First-principles data

| formula | space group | case | method | remark | result |
|---|---|---|---|---|---|
| C10H4Br2N4S4 | P21/c | at 4 gigapascals | r2SCAN+D3(BJ) | - | largest H–ligand distance in the first coordination shell 1.080 Å; change in cell volume -16.15 % |
| alpha-GeSe | Pnma | -1.5% [010] uniaxial strain | rev-vdW-DF2 | - | harmonic mean of the directional hole effective masses 0.357 m_0; E(ε) − E(0) 0.846 meV/atom; uniaxial stress σ (positive in tension) -0.744 GPa |
| CuCd2GaSe4 | Pmn21 | - | HSE06 | - | optical absorption threshold at 10 per micron 2.852 eV; 589 nm reflectivity 22.90 %; optical constant n at 589 nm 2.789; optical constant n at 193 nm 2.212; optical extinction coefficient at a wavelength of 193 nm 1.823 |
| In2VF6 | C2/m | alternating spin-up and spin-down (001) planes | PBEsol | - | magnetic moment per atom 0.00 Bohr magnetons per atom |
| NiAlPb | F-43m | - | PBEsol | - | lowest zone-center optical phonon frequency (negative if imaginary) 174.2 cm⁻¹ |
| Ba2Al2O5 | P4/mmm | at 10 gigapascals | MACE-MPA-0 (machine-learned potential) | - | volume 12.9 Å³/atom |
| TiSiO4 | I41/a | +4.5% [110] uniaxial strain, lateral dimensions fixed | r2SCAN | doubtful | harmonic mean of the directional hole effective masses 1.463 m_0 |
| MnH2 | I4/mmm | at 15 GPa | rVV10 | not the ground state | magnetic moment per atom 0.00 Bohr magnetons per atom |
| WCu3 | P4/mmm | - | BEEF-vdW | - | density of states within about 0.2 eV of the Fermi energy 0.556 states/eV per atom; average electron speed at the Fermi level 4.803 10⁵ m/s |
| Al7N5As2 | R3m | - | MACE-MPA-0 (machine-learned potential) | - | bulk modulus K 91 GPa |
| ZnIn4P4Te | R3m | - | PBEsol | - | volume 25.9 Å³/atom |
| parawollastonite-type CdSiO3 | - | - | PBEsol | - | static relative permittivity 8.9 |
| KIBr6 | P-1 | - | PBEsol | - | formation energy -0.70 eV atom⁻¹ |
| ReTe2 | P-6m2 | - | r2SCAN+rVV10 | doubtful: two programs disagree under rev-vdW-DF2 | formation energy 0.18 eV atom⁻¹ |
| Bi2YInO6 | Pc | -1.2% biaxial strain parallel to (001) | PBEsol | - | E(ε) − E(0) 2.519 meV/atom; average in-plane normal stress (+ tensile, − compressive) -2.210 GPa |
| LaGeNO2 | Pmma | on the lattice of LaTiNO2 | mBJ | - | theoretical electronic band gap 0.00 eV |
| Co8Sn | I4/mmm | ferromagnetic | PBEsol | - | volume 11.3 Å³/atom |
| Sr2Cu2ZrSe5 | C2/m | - | r2SCAN | - | shortest Cu nearest-neighbour distance 2.406 Å; largest Cu–ligand distance in the first coordination shell 2.454 Å |
| Sc2HfZr3Zn6 | I4mm | +1% biaxial strain in the (001) plane | PET-OMat-S (machine-learned potential) | - | E(ε) − E(0) 0.837 meV/atom; average in-plane normal stress (+ tensile, − compressive) 0.737 GPa |
| Ta2MnFeIr2Al2 | P-4m2 | - | r2SCAN | - | magnetic moment per atom 0.12 Bohr magnetons per atom |
| GaGeBi2 | Fm-3m | - | LDA | - | volume 24.1 Å³/atom |
| RbMgSb | P4/nmm | - | r2SCAN | - | bulk modulus K 23 GPa |
| Mg2Ti2Ir2InAl | P-4m2 | +1% biaxial strain parallel to (001) | GW (G0W0@PBEsol) | - | theoretical direct band gap 1.361 eV; median optical transition energy 2.942 eV |
| Tl2CdGeS4 | I-42m | - | GLLB-SC | - | theoretical electronic band gap 2.16 eV |
| W3VS7Te | P3m1 | nonmagnetic calculation | r2SCAN+D3(BJ) | - | density of states within about 0.4 eV of the Fermi energy 0.238 states/eV per atom |
| V5MnSi2 | P-4m2 | - | AM05 | - | density of states within about 0.2 eV of the Fermi energy 0.715 states/eV per atom |
| Zr2MnCd | P4/mmm | at 7.5 gigapascals | PBEsol | - | theoretical electronic band gap 0.00 eV |
| ordered W0.5Mo0.5O2 | Amm2 | - | r2SCAN+rVV10 | - | volume 11.4 Å³/atom |
| C7Cl5N | Pc | - | LDA | doubtful | average electron effective mass 3.70 m_0 |
| Ga3BN2P2 | P3m1 | at 6 gigapascals | PBEsol | - | density of states within about 0.2 eV of the Fermi energy 0.162 states/eV per atom |
| ordered Cd0.25Hg0.75S | Fmm2 | - | HSE06 | - | volume 26.0 Å³/atom |
| C5H10N2S2 | C2/c | - | rVV10 | - | average electron effective mass 2.79 m_0 |